Calculated properties

## KCo2As2 (I4/mmm, #139)
r2SCAN+rVV10 results
bulk modulus B: 58 GPa

## VMn2As (Fm-3m, #225)
PBE results
bulk modulus B: 238 GPa